Computed values

Compound & Space group & Theory & Energy of formation [eV per atom] \\
\hline
spinel cadmium indate & Fd$\bar{3}$m & MACE-MPA-0 (machine-learned potential) & -1.6 \\
Y$_{3}$Sc$_{4}$N$_{7}$ & I4mm & r2SCAN+D3(BJ) & -2.1 \\